First-principles data

Crystal, Symmetry, Case, Theory, Remark, E_form [eV]
CsSbCl6, R-3, "neutral chlorine vacancy, 32-atom cell, from the pure elements", hybrid DFT (HSE06), doubtful: it includes the strain energy of another functional's geometry, 1.28
Sc3Ir2NiSn3, P31m, "neutral tin on the iridium site, 27-atom cell, from the pure elements", AM05, doubtful: it includes the strain energy of another functional's geometry, 1.40
AsS, P2_12_12_1, "neutral sulfur interstitial, 32-atom cell, As-rich", OFR2, doubtful: it includes the strain energy of another functional's geometry, -0.02
Ba4Ag2Ga, R-3m, "neutral barium vacancy (13-fold site), 28-atom cell, from the pure elements", mBEEF, doubtful: it includes the strain energy of another functional's geometry, 1.58
Y3Pt2Au3, P31m, "neutral Au interstitial, 24-atom cell, from the pure elements", DFT (PBEsol), -, -0.08
Y3Pt2Zn9, C2/m, "neutral yttrium vacancy (next to 2 Pt and 14 Zn), 28-atom cell, from the pure elements", r2SCAN+SOC, -, 3.46
CdSnAs2, P-4m2, "neutral As vacancy, 32-atom cell, from the pure elements", SevenNet-l3i5 (machine-learned potential), -, 1.10
La2PdSb2, P63mc, "neutral La vacancy (site 1 of 2), 40-atom cell, from the pure elements", DFT (r2SCAN), doubtful: it includes the strain energy of another functional's geometry, 4.82